AsIn(100) surface (No. 216), relaxed 1×1 slab, t = 18.3 Å, layer spacing d = 1.53 Å at the cut, as-cleaved In/As surfaces, uppermost As on the As surface
functional: DFT (r2SCAN)
remark: the clean faces are a reconstruction, which may need heat to form; may depend on the slab's thickness
outward relaxation relative to the bulk-terminated position: -0.87 Å
magnitude of the lateral shift from the unrelaxed bulk position: 2.46 Å
QTAIM atomic charge: -0.41 e
nearest-neighbour As-As distance: 2.469 Å

Ni (No. 225), step along [011] on the (100) surface, unreconstructed monolayer-high step modeled by a (11 -1 1) vicinal slab with 13.5 Å terraces, at the Ni site having 10 neighbors within a radius of 2.94 Å
functional: DFT (PBEsol)
displacement u_⊥ from the bulk lattice site (normal to the vicinal plane, positive outwards): 0.07 Å
mean signed deviation of bond lengths from their bulk values: -0.1 %
centre of gravity of the occupied d states referenced to the Fermi energy: -1.89 eV
local magnetic moment: 0.67 μ_B

AlIr(111) surface (No. 221), relaxed 1×1 slab, t = 15.5 Å, layer spacing d = 0.86 Å at the cut, as-cleaved Al/Ir surfaces, uppermost Ir on the Ir surface
functional: DFT (r2SCAN)
remark: r2SCAN probably overstates the clean faces' magnetism
outward relaxation relative to the bulk-terminated position: -0.22 Å
magnitude of the lateral shift from the unrelaxed bulk position: 0.00 Å
QTAIM atomic charge: -1.63 e
minimum Ir-Al distance: 2.385 Å

CW(01-12) surface (No. 187), WC structure type, 16.1 Å relaxed slab, surface cell 1×1, cleavage spacing 0.41 Å, C/W terminated faces, at the C-terminated surface the C atom lying 2.03 Å below the outermost atom
functional: DFT (r2SCAN)
remark: r2SCAN probably overstates the clean faces' magnetism
outward relaxation relative to the bulk-terminated position: -0.25 Å
magnitude of the lateral shift from the unrelaxed bulk position: 0.07 Å
QTAIM atomic charge: -1.29 e
minimum C-W distance: 1.895 Å
local magnetic moment: 0.01 μ_B